First-principles data

## hafnium titanate (HfTiO₄) (space group I-4m2), at 10 GPa
PBE+U results
volume: 12.5 Å³ per atom